First-principles data

r²SCAN+SOC run on BaZnGa2Al intermetallic (I-4m2), [001] axis strained uniaxially by -2% finished: volume = 22 Å³ per atom